Calculated properties

[vdW-DF2] Ti3Sn (Pm-3m), -0.8% biaxial strain in the (001) plane (remark: doubtful): average vF = 1.679 10⁵ m/s